First-principles data

At the DFT-r2SCAN level, Mn6Fe7 (space group R-3m) shows a largest atom-resolved magnetic moment of 3.80 μ_B, a net magnetization of 0.00 T and an absolute spin polarisation at the Fermi level of 0.00 %. According to DFT-r2SCAN, WFe2B2 (space group P4_2/mnm) (remark: the magnetic order is undecided) has a largest atom-resolved magnetic moment of 2.36 μ_B, a net magnetization of 0.57 T, an absolute spin polarisation at the Fermi level of 19 % and an energy of the lowest non-ferromagnetic order relative to the ferromagnetic state of -49 meV per magnetic atom. At the r2SCAN+U level, sodium iron phosphate (NaFePO4) (space group P2_1/c) shows a largest atom-resolved magnetic moment of 3.35 μ_B, a net magnetization of 0.00 T and an energy of the lowest non-ferromagnetic order relative to the ferromagnetic state of -4 meV per magnetic atom. According to DFT-r2SCAN, CrRh3 (space group P63/mmc) has a largest atom-resolved magnetic moment of 2.55 μ_B, a net magnetization of 0.00 T, an absolute spin polarisation at the Fermi level of 0.00 % and an energy of the lowest non-ferromagnetic order relative to the ferromagnetic state of -29 meV per magnetic atom. At the DFT-r2SCAN level, Cu14CoGa5S20 (space group I-4) (remark: the magnetic order is undecided) shows a largest atom-resolved magnetic moment of 2.20 μ_B, a net magnetization of 0.03 T, an absolute spin polarisation at the Fermi level of 12 % and an energy of the lowest non-ferromagnetic order relative to the ferromagnetic state of 3 meV per magnetic atom. According to DFT-r2SCAN, V3BN (space group Cmcm) has a largest atom-resolved magnetic moment of 0.67 μ_B, a net magnetization of 0.00 T, an absolute spin polarisation at the Fermi level of 0.00 % and an energy of the lowest non-ferromagnetic order relative to the ferromagnetic state of -12 meV per magnetic atom. At the HSE06+D3 level, chromium dihydride (CrH2) (space group R-3m) (remark: the magnetic order is undecided) shows a largest atom-resolved magnetic moment of 3.09 μ_B and a net magnetization of 2.02 T. According to r2SCAN+U, Cs12Cu5V6O24 (space group C2/m) (remark: the magnetic order is undecided) has a largest atom-resolved magnetic moment of 0.61 μ_B, a net magnetization of 0.01 T and an energy of the lowest non-ferromagnetic order relative to the ferromagnetic state of 0.0 meV per magnetic atom. According to DFT-r2SCAN, MnCo7 (space group Im-3m) has a largest atom-resolved magnetic moment of 3.40 μ_B, a net magnetization of 2.19 T, an absolute spin polarisation at the Fermi level of 59 % and an energy of the lowest non-ferromagnetic order relative to the ferromagnetic state of 188 meV per magnetic atom. According to DFT-r2SCAN, FeNi8 (space group Cmmm) has a largest atom-resolved magnetic moment of 3.15 μ_B, a net magnetization of 1.08 T, an absolute spin polarisation at the Fermi level of 67 % and an energy of the lowest non-ferromagnetic order relative to the ferromagnetic state of 19 meV per magnetic atom. At the r2SCAN+rVV10 level, KSb2O4 (space group Fd-3m) shows a largest atom-resolved magnetic moment of 0.19 μ_B, a net magnetization of 0.10 T, an absolute spin polarisation at the Fermi level of 82 % and an energy of the lowest non-ferromagnetic order relative to the ferromagnetic state of 6 meV per magnetic atom. According to DFT-r2SCAN, TiNb4N10 (space group P4/mmm) (remark: the magnetic order is undecided) has a largest atom-resolved magnetic moment of 0.04 μ_B, a net magnetization of 0.04 T and an absolute spin polarisation at the Fermi level of 17 %. According to r2SCAN+rVV10, LiZnTiWO6 (space group R3) (remark: the magnetic order is undecided) has a largest atom-resolved magnetic moment of 0.31 μ_B, a net magnetization of 0.11 T, an absolute spin polarisation at the Fermi level of 66 % and an energy of the lowest non-ferromagnetic order relative to the ferromagnetic state of 1.3 meV per magnetic atom. According to r2SCAN+U, LuMoO4 (space group C2/c) has a largest atom-resolved magnetic moment of 0.49 μ_B, a net magnetization of 0.00 T and an energy of the lowest non-ferromagnetic order relative to the ferromagnetic state of -3 meV per magnetic atom. At the r2SCAN+rVV10 level, Ba2ZnTaO6 (space group Fm-3m) shows a largest atom-resolved magnetic moment of 0.15 μ_B, a net magnetization of 0.09 T and an absolute spin polarisation at the Fermi level of 82 %. At the DFT-r2SCAN level, MnCo (space group Pm-3m) shows a largest atom-resolved magnetic moment of 3.02 μ_B, a net magnetization of 2.05 T, an absolute spin polarisation at the Fermi level of 85 % and an energy of the lowest non-ferromagnetic order relative to the ferromagnetic state of 48 meV per magnetic atom. According to r2SCAN+rVV10, K2HfTe2Cl (space group P6_3/mmc) (remark: the magnetic order is undecided) has a largest atom-resolved magnetic moment of 0.09 μ_B, a net magnetization of 0.01 T, an absolute spin polarisation at the Fermi level of 17 % and an energy of the lowest non-ferromagnetic order relative to the ferromagnetic state of 1 meV per magnetic atom. According to DFT-r2SCAN, GdYO2Te (space group I4mm) has a largest atom-resolved magnetic moment of 6.85 μ_B, a net magnetization of 0.00 T and an energy of the lowest non-ferromagnetic order relative to the ferromagnetic state of -2 meV per magnetic atom. At the DFT-r2SCAN level, Ba3CaRu2O9 (space group P6_3/mmc) shows a largest atom-resolved magnetic moment of 1.41 μ_B and a net magnetization of 0.00 T. At the DFT-r2SCAN level, CoNi4Be8 (space group I4/mmm) (remark: the magnetic order is undecided) shows a largest atom-resolved magnetic moment of 0.35 μ_B, a net magnetization of 0.09 T, an absolute spin polarisation at the Fermi level of 2 % and an energy of the lowest non-ferromagnetic order relative to the ferromagnetic state of 2 meV per magnetic atom. At the r2SCAN+rVV10 level, LiMgTiWO6 (space group R3) shows a largest atom-resolved magnetic moment of 0.30 μ_B, a net magnetization of 0.11 T, an absolute spin polarisation at the Fermi level of 89 % and an energy of the lowest non-ferromagnetic order relative to the ferromagnetic state of 6.7 meV per magnetic atom. According to r2SCAN+U, CuMo2O7 (space group P2/c) has a largest atom-resolved magnetic moment of 0.76 μ_B, a net magnetization of 0.00 T and an energy of the lowest non-ferromagnetic order relative to the ferromagnetic state of -7 meV per magnetic atom. According to DFT-r2SCAN, NiGaO2 (space group P2_1/m) has a largest atom-resolved magnetic moment of 0.91 μ_B, a net magnetization of 0.00 T and an energy of the lowest non-ferromagnetic order relative to the ferromagnetic state of -29 meV per magnetic atom. According to DFT-r2SCAN, B6N (space group R-3m) has a largest atom-resolved magnetic moment of 0.24 μ_B, a net magnetization of 0.00 T and an energy of the lowest non-ferromagnetic order relative to the ferromagnetic state of -30 meV per magnetic atom.